optB88-vdW predicts that a neutral missing Ru atom (v_Ru) in Ru2ZrSi2 in I4/mmm (25-atom cell) has a density of states within about 0.4 eV of the Fermi level of 0.472 states/eV per atom.
vdW-DF3-opt1 predicts that TiPdGe in P-62m has a density of states within about 0.4 eV of the Fermi level of 0.629 states/eV per atom.
HSE06 gives Ag substituting for Y in ThSi2-type YSi2 in I41/amd (10% Ag) a density of states within about 0.4 eV of the Fermi level of 0.350 states/eV per atom.
r2SCAN predicts that Cr substituting for Nb in Nb3Ir in Pm-3n (1 in 24) has a density of states within about 0.4 eV of the Fermi level of 0.689 states/eV per atom, a spin polarisation near the Fermi level of 3.43 % and a largest spin moment on one atom of 2.424 μB.
r2SCAN+SOC predicts that a neutral missing Ag atom (v_Ag) (6-fold site) in AgCsCl3 in I4/mmm (40-atom cell) has a density of states within about 0.4 eV of the Fermi level of 0.272 states/eV per atom.
LAK gives InPdTi in P-62m a density of states within about 0.4 eV of the Fermi level of 0.691 states/eV per atom.
HISS gives a Fe atom occupying a Nb lattice site (Fe_Nb) in niobium hemicarbide in P-3m1 (1 in 18) a density of states within about 0.4 eV of the Fermi level of 0.246 states/eV per atom.
LDA predicts that GaAl3N2PSb in Amm2 has a density of states within about 0.4 eV of the Fermi level of 0.193 states/eV per atom.
PBEsol gives a Fe atom occupying a Ni lattice site (Fe_Ni) (site 2 of 3) in Ni3Pd2Co3 in P3m1 (8.33% Fe) a density of states within about 0.4 eV of the Fermi level of 1.131 states/eV per atom, a spin polarisation near the Fermi level of -66.11 %, a net spin moment of the cell of 33.28 μB and a largest spin moment on one atom of 2.797 μB.
r2SCAN gives Ra substituting for La in LaCuO3 in R-3c (25% Ra) a density of states within about 0.4 eV of the Fermi level of 0.276 states/eV per atom.
r2SCAN predicts that a Mg atom occupying a Cu lattice site (Mg_Cu) (next to 3 Ga and 6 La) in GaCuLa in P31m (1 in 18) has a density of states within about 0.4 eV of the Fermi level of 0.551 states/eV per atom.
SG4 gives LaYPd5Ga2 in P4/mmm a density of states within about 0.4 eV of the Fermi level of 0.502 states/eV per atom.
r2SCAN predicts that Li7Mn5O12 in P2/m has a density of states within about 0.4 eV of the Fermi level of 0.036 states/eV per atom, a spin polarisation near the Fermi level of 51.04 % and a largest spin moment on one atom of 3.432 μB.
r2SCAN gives a Zn atom occupying an Au lattice site (Zn_Au) in InAuPd2 in P4/mmm (1 in 8) a density of states within about 0.4 eV of the Fermi level of 0.230 states/eV per atom.
PBEsol gives AgAuRhY in Pmmm (remark: doubtful) a density of states within about 0.4 eV of the Fermi level of 0.192 states/eV per atom.
PBEsol gives ordered Ga0.5In0.5As0.5Sb0.5 in P2/m a density of states within about 0.4 eV of the Fermi level of 0.210 states/eV per atom.
PBEsol gives a neutral missing Zn atom (v_Zn) in ordered Mg0.5Zn0.5Pd in I4/mmm (32-atom cell) a density of states within about 0.4 eV of the Fermi level of 0.245 states/eV per atom.
PBEsol predicts that La3NPBi in P21/m has a density of states within about 0.4 eV of the Fermi level of 0.180 states/eV per atom, a shear modulus (Hill average) of 24.34 GPa, a Young's modulus (Hill average) of 59.97 GPa, a Poisson's ratio (Hill average) of 0.232, a longitudinal speed of sound in a polycrystal of 3.345 km/s and a transverse speed of sound in a polycrystal of 1.976 km/s.
WC predicts that a neutral In-on-As antisite defect (In_As) in ordered InP0.5As0.5 in P3m1 (36-atom cell) has a density of states within about 0.4 eV of the Fermi level of 0.352 states/eV per atom.
vdW-DF-cx predicts that Rh5W in P-62m has a density of states within about 0.4 eV of the Fermi level of 1.046 states/eV per atom.
TM gives a Ta atom occupying an Y lattice site (Ta_Y) in Pd6Y2P3 in P31m (1 in 6) a density of states within about 0.4 eV of the Fermi level of 0.472 states/eV per atom.
HSE06 predicts that a nanosheet of ordered Hf0.5Zr0.25Ti0.25Te2 has a density of states within about 0.4 eV of the Fermi level of 0.215 states/eV per atom.
mBEEF gives TaHf4SSe9 in P1 a density of states within about 0.4 eV of the Fermi level of 0.254 states/eV per atom.
r2SCAN+rVV10 predicts that MnPd3 in P63/mmc has a density of states within about 0.4 eV of the Fermi level of 0.728 states/eV per atom, a spin polarisation near the Fermi level of -23.86 % and a largest spin moment on one atom of 4.282 μB. In the lab, MnPd3 (tetragonal, I4/mmm) shows an ordered moment of 4.1 μB (for Mn, 77 K).
WC predicts that InMg2SrGe in I4mm has a density of states within about 0.4 eV of the Fermi level of 0.288 states/eV per atom.
HSE06+D3(BJ) gives a Sb atom occupying a S lattice site (Sb_S) (site 1 of 3) in Pt3TeS3Se2 in P3m1 (1 in 12) a density of states within about 0.4 eV of the Fermi level of 0.135 states/eV per atom.
r2SCAN gives Ni6Cu4AlGa in C2/m a density of states within about 0.4 eV of the Fermi level of 0.455 states/eV per atom.
PBEsol gives a Ge atom occupying a Nb lattice site (Ge_Nb) in cubic niobium-three-tin (1 in 24) a density of states within about 0.4 eV of the Fermi level of 0.944 states/eV per atom.
HSE06 predicts that a neutral As-on-Ti antisite in Ti4As3 in I-43d (28-atom cell) has a density of states within about 0.4 eV of the Fermi level of 0.489 states/eV per atom.
r2SCAN+SOC predicts that an Y atom occupying a Sc lattice site (Y_Sc) (next to 12 Al, 1 Hf and 3 Sc) in Al8HfSc3 in R3m (1 in 12) has a density of states within about 0.4 eV of the Fermi level of 0.450 states/eV per atom.
HSE12 gives a neutral missing Se atom (v_Se) (site 1 of 3) in W3TaS2Se6 in Pmm2 (24-atom cell) a density of states within about 0.4 eV of the Fermi level of 0.259 states/eV per atom.
PBEsol predicts that a neutral missing Al atom (Va_Al) in AlV2ScO6 in R3 (40-atom cell) has a density of states within about 0.4 eV of the Fermi level of 0.389 states/eV per atom, a spin polarisation near the Fermi level of 93.56 %, a net spin moment of the cell of 13 μB and a largest spin moment on one atom of 1.429 μB.